First-principles data

formula	space group	functional	result
tetragonal Fe-Rh-Pt compound FeRh5Pt2	I4/mmm	DFT (r2SCAN)	electronic density of states at the Fermi level N(E_F) 1.07 per eV per atom
orthorhombic Ca-Ni-Al compound CaNiAl	Pbcm	DFT (r2SCAN)	σ_abs/V for a small spherical nanoparticle in water at λ = 400–700 nm 21 μm²/μm³; σ_abs/V for a small spherical nanoparticle in water at λ = 700–1350 nm 5.5 μm²/μm³
orthorhombic Ba-Au-Bi compound Ba2Au3Bi	Fmmm	DFT (r2SCAN)	interband imaginary permittivity ε″ at 0.5 eV 14; interband imaginary permittivity ε″ at 0.75 eV 26; interband imaginary permittivity ε″ at 1 eV 16; interband imaginary permittivity ε″ at 1.25 eV 19; interband imaginary permittivity ε″ at 1.5 eV 16; interband imaginary permittivity ε″ at 2 eV 10
tetragonal europium nickel hydride (Eu2NiH6)	I4/mmm	DFT (r2SCAN)	interband imaginary permittivity ε″ at 3 eV 3.1; interband imaginary permittivity ε″ at 5 eV 3.0
HfTiInC	P63mc	DFT (r2SCAN)	interband imaginary permittivity ε″ at 3 eV 12; interband imaginary permittivity ε″ at 5 eV 12
Mo2Rh9Cu	P4/mmm	DFT (r2SCAN)	magnitude of C_Q(Cu) 6.25 MHz; highest Cu NQR frequency 3.13 MHz
monoclinic sodium barium thorium fluoride (Na2BaThF8)	C2	DFT (r2SCAN)	mean atoms-in-molecules (AIM) basin volume for Na 8.7 Å^3; mean atoms-in-molecules (AIM) basin volume for Ba 23.5 Å^3; mean atoms-in-molecules (AIM) basin volume for Th 17.0 Å^3; mean atoms-in-molecules (AIM) basin volume for F 16.8 Å^3
PtAl2Br8	C2/m	r2SCAN + spin-orbit coupling	hole-band spin splitting 0.00 meV; valence-band spin-splitting coefficient α 0.00 eV Å; spin splitting of the conduction band 0.00 meV; SOC-induced spin-splitting parameter α (conduction band) 0.00 eV Å
monoclinic lanthanum palladium platinum oxide (La2PdPtO6)	C2/m	DFT (r2SCAN)	mean atoms-in-molecules (AIM) basin volume for La 18.1 Å^3; mean atoms-in-molecules (AIM) basin volume for Pd 16.0 Å^3; mean atoms-in-molecules (AIM) basin volume for Pt 12.9 Å^3; mean atoms-in-molecules (AIM) basin volume for O 11.8 Å^3
orthorhombic Ca-Cd compound CaCd2	Imma	DFT (r2SCAN)	intraband plasma frequency 4.73 eV; rms Fermi velocity ⟨v_F²⟩^(1/2) 6.25 ×10⁵ m/s; ρλ 15.3 ×10⁻¹⁶ Ω m²; smallest intraband plasma frequency 4.71 eV; Drude plasma energy (maximum over directions) 4.75 eV; electrical resistivity times electron mean free path (ρ·λ) for transport along the best axis 14.7 ×10⁻¹⁶ Ω m²
rhombohedral mercury manganese oxide (HgMn3O7)	R-3	hybrid DFT (HSE06)	calculated bandgap energy 2.92 eV
orthorhombic Sr-Bi compound Sr2Bi3	Immm	r2SCAN+rVV10	Bi–Bi nearest-neighbor distance 3.23 Å; Sr–Bi nearest-neighbor distance 3.49 Å